DFT-r2SCAN predicts that F-43m GaSb with [Ge_Sb] = 1.1×10²¹ cm⁻³ (6.25% of Sb sites) (neutral dopants in a periodic supercell, lattice constants fixed at the undoped r2SCAN+rVV10 values, without SOC) (remark: the same calculation in HSE06 missed its lab check) has a ΔE_BM (pristine host, rigid-band model, equal hole density) of 0.711 eV, an optical m* (undoped host, RBA, same hole density p) of 0.348 m₀ and a ħω_p (unscreened, undoped host in the RBA, equal hole density) of 2.09 eV.
HSE06 ΔSCF on r2SCAN geometries gives the nearest metal to an H on metal at an O vacancy holding one H (charge -1; with two electrons trapped on metals) in amorphous In-Ga-Zn oxide (In:Ga:Zn = 3:2:1) (remark: not checked against measurements; a learned potential made the glass; without the cell's charged background, about 0.2 eV higher per unit of positive charge; most sites may ionize in a larger cell; some sites include a lasting rearrangement of the glass; most sites are probably less stable than at charge +1) a highest zinc 2p binding-energy shift among the 4 sites occupied by zinc, with that element's mean in the defect-free film taken as zero of 0.42 eV.
optB88-vdW//rev-vdW-DF2 gives CH3CH2OH(ads) → CH3CH2O(ads) + H(ads) on acetylacetonate-covered Ru(0001) (2.5 ligands/nm²) (1.59 nm² cell, acac: acetylacetonate) (remark: the same calculation in rev-vdW-DF2 missed its lab check on clean surfaces' barriers; the barrier may be too high, as the path starts above the reactants' lowest state; the clean surface's cell may differ in width) a transition-state destabilization relative to the clean surface, both energies referenced to the gas (positive = less stable) of 0.05 eV.
PBEsol on HSE06 geometries predicts that a Cd atom occupying a Ge lattice site (CdGe) in rutile GeO2 (charge 0, spin 1, about D2h symmetry, nucleus: Cd with 6 O at 2.04 to 2.06 Å, part of the defect and with the most spin) (remark: not a gapped ground state in this method) has an atomic spin population (Voronoi partitioning) of 0.291 electrons.